DFT results

HSE06 on r2SCAN geometries run on a-InGaZnO4 (low density, 4.75 g/cc), O atom (bonded to 1 In, 1 Ga and 1 Zn; 3.68 Å from the defect) at interstitial H (charge +1; as a hydroxyl; nearest metals In at 2.6 Å, In at 2.6 Å, Zn at 3.7 Å, Zn at 3.7 Å and Zn at 3.8 Å) (remark: such values missed their lab check; a learned potential made the glass) finished: ¹⁷O QCC (C_Q) = 6.11 MHz